Simulation summary

Q: What does HSE06-D3(BJ)//r²SCAN+rVV10 with a ωB97M-V cluster correction give for the etch step (*Si)2(*SiCl)SiCl + HCl(g) → (*Si)2SiCl2 + *SiHCl (HCl breaking the Si-Si dimer bond; biaxially strained by -2%) on Si(100)(2×1) with two Cl atoms per dimer (one on each Si) (lateral cell size: 1.14 nm²) (remark: not checked against measurements)?
A: The E_ads = E(surface + reactant) − E(surface) − E(reactant) is -0.16 eV and the product energy relative to the separated reactants is 0.09 eV.

Task: estimate the rev-vdW-DF2//r²SCAN+rVV10 result for the reaction H(g) + CH3* → CH4(g) (abstraction by a radical) at a surface Si atom on otherwise H-saturated 4H-SiC(0001) (H on an adjacent Si, 0.98 nm² surface cell) (remark: not checked against measurements).
Answer: adsorption energy before reaction, E(adsorbed) − E(separated) -0.03 eV, reaction energy ΔE, separated reactants → separated products -1.03 eV, reaction energy excluding product desorption (separated reactants to adsorbed products) -1.14 eV and E_des of the gaseous product 0.11 eV

Task: estimate the rev-vdW-DF2//r²SCAN+rVV10 result for the etch step (*O)SiF3 + HF(g) → *OH + SiF4(g) (HF breaking the last Si-O back bond; once the site has reacted with 2 HF) on F/α-cristobalite SiO2(101) at a coverage of 4.9 nm⁻² (lateral cell size: 1.63 nm²) (remark: not checked against measurements).
Answer: E_ads = E(surface + reactant) − E(surface) − E(reactant) -0.32 eV, overall reaction energy (isolated reactants to isolated products) -0.13 eV, overall reaction energy at the best site identified (reactants and products both separated) -0.21 eV, final-state energy relative to the separated reactants (products still adsorbed) -0.41 eV and desorption energy of the gas-phase product 0.28 eV

Task: estimate the rev-vdW-DF2//r²SCAN+rVV10 result for the reaction MoCl5 → MoCl4* + Cl* (dissociative adsorption) on bare Rh(111) (0.99 nm² cell) (remark: not checked against measurements; its electronic state is in doubt; r2SCAN+rVV10's magnetism here may be an artefact).
Answer: adsorption energy before reaction, E(adsorbed) − E(separated) -4.32 eV, reaction energy from separated reactants to product -4.53 eV and energy of the product at the best site found, relative to the separated reactants -4.58 eV

Task: estimate the RPBE//r²SCAN+rVV10 result for the reaction N-Hf(C5H5)(NMe2)2* + NH3 → N-Hf(C5H5)(NH2)(NMe2)* + HNMe2 (co-reactant's ligand exchange; following N-H* + HfCp(NMe2)3 → N-Hf(C5H5)(NMe2)2* + HNMe2; the grafted Hf is bonded to one NH of the surface) on (0001) surface of β-Si3N4 covered by 6.0 NH2 and 6.0 NH per nm² (1.50 nm² simulation cell) (remark: not checked against measurements).
Answer: adsorption energy before reaction, E(adsorbed) − E(separated) 0.04 eV, reaction energy ΔE, separated reactants → separated products -0.28 eV, ΔE_rxn from the separated reactants to the separated products, at the most favourable site found -0.56 eV, reaction energy excluding product desorption (separated reactants to adsorbed products) 0.71 eV and E_des of the gaseous product -0.99 eV

Task: estimate the RPBE//r²SCAN+rVV10 result for the ligand transfer F* + Al(CH3)3 → CH3* + AlF(CH3)2, which hands CH3 to a top Hf atom (originally bonded to 5 F and 1 O) on amorphous HfO2 surface with an F coverage of 6.7 nm⁻² (in-plane supercell area: 1.19 nm2) (remark: not checked against measurements; one patch of a glass that a learned potential made; the surface is metastable, as it has a lower form).
Answer: E_ads of the reactant prior to reaction (more negative = stronger binding) -0.30 eV, overall reaction energy, separated reactants to separated products 0.27 eV, E(adsorbed products) − E(separated reactants) -0.48 eV and desorption energy (E_des) of the gas-phase product 0.75 eV

Task: estimate the r²SCAN+rVV10 result for the reaction Ge-H* + TiCl4 → Ge-TiCl3* + HCl (ligand exchange on a hydrogen-ended surface) on Ge(100)-(2×1) with H-Ge-Ge-H surface dimers (1.28 nm² simulation cell) (remark: not checked against measurements).
Answer: adsorption energy before reaction, E(adsorbed) − E(separated) -0.43 eV, reaction energy ΔE, separated reactants → separated products 0.81 eV, reaction energy excluding product desorption (separated reactants to adsorbed products) 0.60 eV and E_des of the gaseous product 0.21 eV

Q: What does rev-vdW-DF2//r²SCAN+rVV10 give for the reaction BH3(g) → BH2* + H* (dissociative adsorption) at the two atoms of one dimer (bare Ge and bare Ge) on clean Si(001)-(2×1) (2.36 nm² simulation cell) (remark: not checked against measurements)?
A: The adsorption energy before reaction, E(adsorbed) − E(separated) is -1.25 eV and the reaction energy from separated reactants to product is -1.29 eV.

Q: What does HSE06-D3(BJ)//r²SCAN+rVV10 give for the reaction N-AlMe2* + N → N-AlMe(CH2)* + NH (hydrogen abstraction by a radical; following N-H* + AlMe3 → N-AlMe2* + CH4; the grafted Al is bonded to one N and one NH2 of the surface) on (10-10)-oriented AlN functionalized with a single NH2 at every surface Al site and a single H at every surface N site (computational cell spanning 0.93 nm^2) (remark: not checked against measurements; no other adsorption site was searched)?
A: The E(pre-reaction complex) − E(surface) − E(gas-phase reactant) is -0.08 eV.

Task: estimate the rev-vdW-DF2//r²SCAN+rVV10 result for the reaction Ge2H6(g) → GeH3* + GeH3* (dissociative adsorption; GeH3 goes to the Sn atom and GeH3 to the Ge atom) at the two atoms of one dimer (bare Ge and bare Sn) on otherwise H-covered Ge(001)-2×1 (2.56 nm² cell) (remark: not checked against measurements).
Answer: adsorption energy before reaction, E(adsorbed) − E(separated) -0.49 eV and energy of the product at the best site found, relative to the separated reactants -1.48 eV

Q: What does HSE06-D3(BJ)//r²SCAN+rVV10 give for the reaction GeH4(g) → GeH3* + H* (dissociative adsorption) at the two atoms of one dimer (bare Si and bare Si) on clean Si(001)-2×1, with one P atom in the nearest like top site that isn't bonded to the site (2.36 nm² cell) (remark: not checked against measurements)?
A: The adsorption energy before reaction, E(adsorbed) − E(separated) is -0.49 eV and the reaction energy from separated reactants to product is -2.53 eV.

Task: estimate the HSE06-D3(BJ)//r²SCAN+rVV10 result for the ligand transfer O* + SO2Cl2 → O-SO2Cl* + Cl*, which hands Cl to a top Zn atom (originally bonded to 3 O) on clean w-ZnO(10-10) (in-plane supercell area: 1.34 nm2) (remark: not checked against measurements).
Answer: E_ads of the reactant prior to reaction (more negative = stronger binding) -0.79 eV and reaction energy relative to the separated reactants -3.30 eV

Q: What does RPBE//r²SCAN+rVV10 give for the reaction O-H* + ZnEt2 → O-ZnEt* + C2H6 (first ligand exchange) on hydroxylated α-Al2O3(0001), with 15.3 bridging OH per nm² (1.37 nm² cell) (remark: not checked against measurements)?
A: The adsorption energy before reaction, E(adsorbed) − E(separated) is 0.49 eV, the reaction energy ΔE, separated reactants → separated products is -0.87 eV, the reaction energy excluding product desorption (separated reactants to adsorbed products) is -0.70 eV and the E_des of the gaseous product is -0.17 eV.

Task: estimate the rev-vdW-DF2//r²SCAN+rVV10 result for the reaction O-H* + SiMe3(NMe2) → O-SiMe3* + HNMe2 (first ligand exchange) on hydroxylated MgO(111), with 13.1 bridging OH per nm² (0.91 nm² cell) (remark: not checked against measurements).
Answer: adsorption energy before reaction, E(adsorbed) − E(separated) -0.51 eV